DFT results

Formula	Space group	System	Theory	VBM depth below vacuum [eV]
CaAl$_{2}$Te$_{4}$(100)	P4/nbm	4.0-Å-thick slab	DFT-HSE06	6.0